bcc W(110) / Ir2Si-terminated MnP-type IrSi(101) junction, lowest layer listed first, 15 and 4 surface cells matched, strain within 2.4%, close-packed rows parallel; DFT (PBEsol) (remark: the same calculation in r2SCAN missed its lab check; an idealized interface; a lower structure may exist); work of adhesion between the lower W and the upper IrSi 4.55 J m⁻²